formula, symmetry, case, method, remark, substitution energy E_sub [eV]
MgCdTe2, P1, "Ga substituting for Cd (site 1 of 2), 1 in 8", HSE06, doubtful: it includes the strain energy of another functional's geometry, 1.32
CsRbMgSn, Amm2, "As substituting for Sn (site 1 of 2), 1 in 8", r²SCAN, doubtful, -0.76
Ti₅Se₄ (titanium selenide), #87, "Ru dopant on a Ti site (Ru_Ti) (7-fold site), site fraction 1/15", r2SCAN+rVV10, doubtful: it includes the strain energy of another functional's geometry, 1.57
tetragonal GeO₂, -, "W dopant on a Ge site (W_Ge), site fraction 1/16", r²SCAN, -, 0.51
HfZr₂SnSe₈ (hafnium zirconium tin selenide), #164, "vanadium dopant on a Hf site, site fraction 1/4", r²SCAN, doubtful: it includes the strain energy of another functional's geometry, 2.72
In4AlPAs4, I-4m2, "Ge substituting for As (next to 2 Al and 2 In), 1 in 12", LDA, doubtful: it includes the strain energy of another functional's geometry, 1.45
HfGeSi₂O₈, #35, "S dopant on an O site (S_O) (next to 1 Ge, 1 Hf and 1 Si), site fraction 1/16", HSE06, doubtful, 4.31
Ag₂FeGeSe₄, #6, "Sb dopant on a Ge site (Sb_Ge), site fraction 1/4", r²SCAN, -, 0.83
ordered Mg₀.₁₂₅Cd₀.₇₅Zn₀.₁₂₅Se, #119, "Sb dopant on a Se site (Sb_Se) (next to 3 Cd and 1 Mg), site fraction 1/16", PBEsol, doubtful, 2.47
AgIn₅ intermetallic, #140, "Cd dopant on an In site (Cd_In) (9-fold site), site fraction 1/20", GAM, doubtful: it includes the strain energy of another functional's geometry, -0.04
chalcopyrite CuInTe₂, -, "Pb dopant on a Cu site (Pb_Cu), site fraction 1/8", r²SCAN, doubtful, 1.08
ordered MoS₀.₅SeTe₀.₅, -, "Sb dopant on a Se site (Sb_Se) (site 2 of 2) in a sheet, site fraction 1/12", HSE06, doubtful: it includes the strain energy of another functional's geometry, 2.12
Sc₂Rh₄Cu₂B (scandium rhodium copper boride), #139, "C dopant on a B site (C_B), site fraction 1/4", r²SCAN, -, 1.12
BaMg₂SbBi, #156, "P dopant on a Sb site (P_Sb), site fraction 1/9", vdW-DF-cx, doubtful: it includes the strain energy of another functional's geometry, -0.13
RuAl2, Fddd, "Mg substituting for Al, 1 in 16", HSE06, doubtful: it includes the strain energy of another functional's geometry, 1.74
BaAuO₂ (barium gold oxide), #194, "F dopant on an O site (F_O), site fraction 1/16", r²SCAN, -, -2.54
Ca₂ZnSi₂O₇, #113, "Al dopant on a Zn site (Al_Zn), site fraction 1/4", PET-OMat-S+D3(BJ) (machine-learned potential), -, -3.06
AgHg₂TlS₄ (silver mercury thallium sulfide), #121, "Al dopant on a Hg site (Al_Hg), site fraction 1/8", r²SCAN, -, -2.12
MoSi2-type Au₂Al, #139, "Co dopant on an Al site (Co_Al), site fraction 1/9", HSE06, -, 0.62
RhSn2, I4/mcm, "Re atom occupying a Sn lattice site, on 1 of 16 sublattice sites", r²SCAN, -, 3.07
tetragonal SrCuO₂, -, "Ba dopant on a Sr site (Ba_Sr), site fraction 1/8", TM, doubtful: it includes the strain energy of another functional's geometry, 0.56
MnAl intermetallic, #221, "Au dopant on a Mn site (Au_Mn), site fraction 1/16", r2SCAN-L, doubtful: it includes the strain energy of another functional's geometry, 0.16
CrV₂WN₄ (chromium vanadium tungsten nitride), #187, "S dopant on a N site (S_N) (next to 3 V and 3 W), site fraction 1/16", HSE06, doubtful: it includes the strain energy of another functional's geometry, 3.22
antiperovskite Sr₃GeO, #62, "Se dopant on an O site (Se_O), site fraction 1/8", r²SCAN, -, 3.05